Computed values

With PBEsol ΔSCF on r2SCAN+rVV10 geometries, we obtain for a surface Ti atom (bonded to 6 N, and to N of the adsorbate; 0.8 Å below the adsorbate-free surface's top heavy atom) beside adsorbed atomic N on NH-terminated TiN(111) (1 ML of NH on the sites of the next N layer) (coverage 1.08 per nm²) (remark: its lab check passed, but had no case like this; an idealized termination; its calibration, in a metal, may not carry over; a bond of the surface opens) a core-level Ti 2p3/2 binding energy (from the Fermi level, calibrated to one measured line) of 454.87 eV.

Calculations on an additional cobalt atom in the amorphous LaAlO3 matrix (charge 0, mean over cells) with r2SCAN+rVV10 on r2SCAN geometries (remark: not checked against measurements; a learned potential made the glass) yield a barrier to migrate 10 Å from its lowest site of 1.51 eV.

Calculations on the reaction ZrCp2Cl2* + AlH3* → ZrCp2Cl* + AlH3Cl* on Al-terminated D023-ZrAl3(110) with optB88-vdW//rev-vdW-DF2 (remark: this method puts whole depositions too far uphill) yield a reaction energy (each species adsorbed separately) of -0.14 eV.

With binary-encounter-Bethe (BEB) theory on G0W0 levels//ωB97X-D3(BJ), we obtain for gaseous ZnPh (name: phenylzinc) (remark: not checked against measurements) a total electron-impact ionization cross section at 8 eV of 0.0985 Å², a total electron-impact ionization cross section at 10 eV of 0.719 Å², a total electron-impact ionization cross section at 12 eV of 1.87 Å², a total electron-impact ionization cross section at 15 eV of 3.96 Å², a total electron-impact ionization cross section at 20 eV of 7.58 Å² and a total electron-impact ionization cross section at 30 eV of 12.7 Å².

With LDA, we obtain for anatase-phase TiO2 in which 1 In and 1 Sb replace Ti atoms in a cell of 16 formula units (lowest arrangement found, stress-free, space group Pm, the ideal anatase cell's axes a ≤ b) (remark: not checked against measurements; functionals disagree on whether it's polar; includes local shifts around the defects) a mean polar displacement of Ti along a of 0.000 Å, a mean polar displacement of Ti along b of 0.003 Å and a mean polar displacement of Ti along c of 0.002 Å.

With ωB97M-V//ωB97X-D3(BJ), we obtain for the Mn(SiH3)(CO)4⁻ + CO⁺ ion-pair channel of gas-phase Mn(SiH3)(CO)5 under electron impact (remark: not checked against measurements; far from the other functionals) a thermochemical threshold energy at 0 K of 13.62 eV.

Calculations on P_Si in the vicinity of the SiO2/Si(001) interface (2.7 Å into the Si from interface 1) with TASK (remark: one site in one model; shallow levels aren't counted; includes a wider rearrangement of the stack) yield a stable charge with the Fermi level at the VBM of Si of 1 e and a stable charge with the Fermi level at the CBM of Si of 0.00 e.

Calculations on gaseous ZrCl3(hmds) (name: (bis(trimethylsilyl)amido)trichlorozirconium) with binary-encounter-Bethe (BEB) theory on Hartree-Fock orbitals with an ωB97M-V threshold (remark: not checked against measurements) yield a total electron-impact ionization cross section at 70 eV of 36.5 Å², a total electron-impact ionization cross section at 100 eV of 35.4 Å², a total electron-impact ionization cross section at 200 eV of 27.8 Å², a total electron-impact ionization cross section at 500 eV of 16.2 Å² and a total electron-impact ionization cross section at 1000 eV of 9.75 Å².

With RPBE//rev-vdW-DF2, we obtain for the reaction CH3CH(CH3)O* → CH3C(CH3)O* + H* on Si/Ti-terminated C54-TiSi2(131) (axes a < b < c) (remark: not checked against measurements) a reaction energy (each species adsorbed separately) of 0.81 eV.

With LAK on r2SCAN geometries, we obtain for a Zn atom (bonded to 4 O; 2.56 Å from the defect) at interstitial H (charge -1; as a hydroxyl; nearest metals Zn at 2.6 Å, Zn at 2.6 Å, In at 2.6 Å, In at 2.6 Å and Ga at 2.7 Å) in amorphous indium gallium zinc oxide with an atomic ratio of In:Ga:Zn = 5:1:3 (remark: such values missed their lab check; a learned potential made the glass; metals trap two of the electrons, and in HSE06 such forms are almost never as stable as charge +1; includes a lasting rearrangement of the glass) a quadrupole coupling C_Q of ⁶⁷Zn of -19.6 MHz.

Calculations on a Ge vacancy near the interface of HfO2/SiO2 on Si0.75Ge0.25(001) pseudomorphically strained to Si (7.3 Å into the Si0.75Ge0.25 from interface 4, the lower (001) face of Si0.75Ge0.25 against SiO2, at a site bonded to 1 Ge + 3 Si) with r2SCAN (remark: one site in one model; the defect moves or rebonds away from this site; not converged with the cell's size; the same calculation in HSE06 missed its lab check) yield a transition level above valence band of Si0.75Ge0.25 (0/-1) of 0.12 eV and a transition level above valence band of Si0.75Ge0.25 (-1/-2) of 0.37 eV.

With r2SCAN, we obtain for an additional cobalt atom in the amorphous TeO2 matrix (charge 0, mean over cells) (remark: a learned potential made the glass) a Bader charge of Co (at the start of migration) of 1.25 e, a net spin moment (at the start of migration) of 3 μB, a distance from Co to its nearest atom (at the start of migration) of 1.90 Å and a strain energy of the glass (at the start of migration) of 4.12 eV.

Calculations on a Ga atom (bonded to 4 O at 1.82 to 1.88 Å) (the lower in coupling of 2 such) in amorphous In-Ga oxide (In:Ga = 1:2) (defect-free, quenched sample 8) with r2SCAN with semicore states (remark: such values missed their lab check; a learned potential made the glass) yield a quadrupole coupling C_Q of ⁷¹Ga of 13.7 MHz.

With harmonic transition-state theory on r2SCAN+rVV10//rev-vdW-DF2, we obtain for the reaction ScCl3* + Si* → ScCl2* + SiCl* on Sc/Si-terminated ScSi(010) (axes c < a < b) (remark: the same calculation in rev-vdW-DF2 missed its lab check on barriers; a bond is so stretched that an adsorbate may be little more than its pieces; close to its periodic image, so may depend on the cell's size) a log10 of the backward rate constant in s⁻¹ (300 °C, per site at unit coverages) of 4.2.

With HSE06, we obtain for a chlorine–phosphorus defect pair (Cl_{Se}–P_{Se}) in 2H-WSe2 (2H polytype, at the measured lattice, charge 0, C3v symmetry, local vibrational mode: the 2nd highest of 2, 2-fold degenerate) a harmonic wavenumber of 348 cm-1.

Calculations on an ordered alloy with Ga substituting for 1 of 16 Ge atoms in Ge in No. 227 (neutral Ge15Ga cell of symmetry F-43m) with r2SCAN (remark: good to about 1 Å³) yield a volume change per Ga atom (from the pure host) of 0.2 Å³.

Calculations on an arsenic–gallium defect pair (As_{Si}–Ga_{Si}) in alpha-quartz SiO2 (in its lowest form at each charge) with DD-r2SCAN (remark: the supercell may bias an open shell's anisotropy; not checked against measurements) yield a slope of the formation energy with tensile biaxial strain in the (001) plane (charge +1, Fermi level at the valence band top) of 9 meV/%, a slope of the formation energy with tensile strain under uniaxial stress along [100] (charge +1, Fermi level at the valence band top, minimum over orientations) of -5 meV/% and a slope of the formation energy with tensile strain under uniaxial stress along [100] (charge +1, Fermi level at the valence band top, maximum over orientations) of 22 meV/%.

Calculations on the gas-phase ligand-exchange reaction SiCl3CH3 + Al(CH3)3 → SiCl2(CH3)2 + Al(CH3)2Cl with ωB97X-D3(BJ) yield an activation entropy at 298 K and 1 bar (from separated reactants, singlet path) of -190.8 J/(mol K) and a zero-point contribution to the activation enthalpy (from separated reactants, singlet path) of 9.8 kJ/mol.

With r2SCAN, we obtain for a free-standing 1.41 nm thick (100) film of Mo3Si in Pm-3n (11 atomic layers, both faces Mo/Si-terminated) (remark: not checked against measurements) an excess energy over the bulk crystal (0 K, surplus atoms referred to diamond Si) of 0.311 eV/atom and an excess energy per nominal surface area (0 K, surplus atoms referred to diamond Si) of 2.40 J/m².

Calculations on the reaction SiH3N(CH3)2* → N(CH3)2* + SiH3* on Si-terminated IrSi(011) (axes b < a < c) precovered with 2.5 CH2CHCH2 per nm² (1.57 nm² cell) with harmonic transition-state theory on r2SCAN+rVV10//rev-vdW-DF2 (remark: the same calculation in rev-vdW-DF2 missed its lab check on clean surfaces' barriers; the layer rearranges into a higher form than its reference, and a lower one may exist; it may split as it lands; the path may rise further; only an estimate, as no saddle converged; may be too fast, as any rise to the separated fragments isn't counted) yield a log10 of the forward rate constant in s⁻¹ (200 °C) of 8.7, a log10 of the forward rate constant in s⁻¹ (300 °C) of 9.4 and a log10 of the forward rate constant in s⁻¹ (400 °C) of 9.9.

Calculations on the ligand transfer F* + BBr3 → Br* + BFBr2, which hands Br to a top Hf atom (originally bonded to 6 F) on amorphous HfF4 (a-HfF4) (1.39 nm² cell) with r2SCAN+rVV10 (remark: one site of one small amorphous model) yield a length of the new Br-Hf bond in the product of 2.46 Å.

Calculations on an In atom (bonded to 6 O; to 5 O without the defect; 3.72 Å from the defect) at an O vacancy (charge +2; the missing O was bonded to 4 Zn; nearest metals Zn at 2.5 Å, Zn at 2.6 Å, Zn at 2.6 Å, Zn at 2.9 Å and Zn at 3.0 Å) in amorphous indium gallium zinc oxide with an atomic ratio of In:Ga:Zn = 5:1:6 with r2SCAN (remark: such values missed their lab check, which had only other elements; a learned potential made the glass) yield a quadrupole coupling C_Q of ¹¹⁵In of 280 MHz and a field-gradient asymmetry η of 0.55.

With PBEsol on HSE06 geometries, we obtain for a fluorine–indium defect pair (F_{O}–In_{Sn}) in rutile SnO2 (charge +1, spin 1/2, about Cs symmetry, nucleus: In with 5 O at 2.06 to 2.29 Å and 1 F at 2.32 Å, part of the defect, 2.29 Å from the atom with the most spin) a quadrupole coupling eQVzz/h of ¹¹⁵In of 236 MHz and a net spin on the atom (in its Voronoi cell) of -0.004 electrons.

With RPBE at r2SCAN's lattice, we obtain for N on O's site next to N on O's site in cubic Sc2O3 in Ia-3 (charge +2, C2 symmetry, local vibrational mode: the only one, mainly a stretch of N-N) (remark: its lab check passed, but had no case like this) a harmonic wavenumber of 1435 cm-1.

With DD-PBE0 on HSE06 geometries, we obtain for a barium–niobium defect pair (Ba_{Hf}–Nb_{Hf}) in monoclinic HfO2 (charge -2, spin 1/2, about C1 symmetry, nucleus: Nb with 7 O at 1.92 to 2.38 Å, part of the defect and with the most spin) (remark: not checked against measurements) a quadrupole coupling eQVzz/h of ⁹³Nb of -103 MHz.

Calculations on a Zn atom (bonded to 4 O; 2.22 Å from the defect) at an O vacancy (charge +2; the missing O was bonded to 2 Ga and 1 Zn; nearest metals Zn at 2.2 Å, Ga at 2.4 Å, Ga at 2.9 Å, Zn at 3.3 Å and Ga at 3.3 Å) in amorphous gallium zinc oxide with an atomic Ga:Zn ratio of 5:1 with LAK on r2SCAN geometries (remark: such values missed their lab check; a learned potential made the glass; includes a lasting rearrangement of the glass) yield a quadrupole coupling C_Q of ⁶⁷Zn of 17.7 MHz.

With harmonic transition-state theory on rev-vdW-DF2, we obtain for the reaction SiH2I2* → SiH2I* + I* on Si-terminated tetragonal WSi2(112) precovered with 5.6 I per nm² (1.24 nm² cell) (remark: this method missed its lab check on clean surfaces' barriers; the layer has a lower arrangement that the search missed; the surface itself rearranges; the layer rearranges into a higher form than its reference, and a lower one may exist; may include a further rebuilding of the surface) a log10 of the reaction probability per collision from the gas (300 °C, if the layer doesn't block it) of -15.4.

Calculations on the gas-phase protolysis TaBr2Cl3 + HCl → TaBrCl4 + HBr with transition-state theory with Eckart tunneling on ωB97M-V//ωB97X-D3(BJ) (remark: this method missed its lab check on rates) yield a log10 of the rate constant in cm³ molecule⁻¹ s⁻¹ (100 °C, high-pressure limit) of -16.4, a log10 of the rate constant in cm³ molecule⁻¹ s⁻¹ (200 °C, high-pressure limit) of -15.8, a log10 of the rate constant in cm³ molecule⁻¹ s⁻¹ (300 °C, high-pressure limit) of -15.3 and a log10 of the rate constant in cm³ molecule⁻¹ s⁻¹ (400 °C, high-pressure limit) of -15.0.

Calculations on HfO2 (polar orthorhombic, Pca2_1) with Mg on 3.12% of cation sites and O-site vacancies of which 1.56% of O sites are compensating and 3.12% uncompensated (stress-free, one quasi-random Hf31MgO61 cell, single domain, axis 1 the long one and 3 along the polarization as counted from fluorite) with HSE06 (remark: not checked against measurements) yield an elastic constant C44 of 90 GPa, an elastic constant C55 of 78 GPa and an elastic constant C66 of 120 GPa.

Calculations on zinc blende Al0.67Sc0.33N co-doped with 4.17% Zn and 4.17% Hf on the cation sites (stress-free, one quasi-random Al28Sc16Hf2Zn2N48 cell) with r2SCAN (remark: not checked against measurements) yield an energy relative to the wurtzite phase of 113.5 meV per formula unit.

With one-shot HSE06 on r2SCAN+rVV10 orbitals and geometries, we obtain for a free-standing (100) nanosheet of β-Ga2O3 (C2/m) containing 6 layers of cations (indexed on a 12.2 × 3.0 × 5.8 Å cell, 2×1 cell, bare, doped with 1 Sc for Ga per 35 Å² cell, dopants in the second cation layer) (remark: the same calculation in r2SCAN+rVV10 missed its lab check) a segregation energy from the film's middle (negative if favorable) of -0.066 eV per Sc.

Calculations on CH3COOH adsorbed on clean GaP(110) (coverage 0.80 per nm², intact) with r2SCAN+rVV10 yield a deformation energy of the surface of 0.16 eV, a deformation energy of the adsorbate of 0.13 eV, an interaction energy of the deformed adsorbate and surface of -1.49 eV and a nonlocal dispersion term of the adsorption energy of -0.24 eV.